Simulation summary

diamond-cubic germanium in Fd-3m, B_i, charge state -1 by r²SCAN (remark: rough, as its electronic state depends on the k-points) => minimum boron–germanium separation r_min 2.01 Å, k_stretch(B–Ge) for the nearest Ge 11.1 eV/Å², d(B–Ge) for the 2nd closest Ge atom 2.06 Å, k_stretch(B–Ge) for the 2nd closest Ge atom to B 8.7 eV/Å², B–Ge distance (3rd to 4th nearest Ge atoms) 2.15 Å, radial force constant per pair for the 3rd to 4th shortest B–Ge distances 4.8 eV/Å²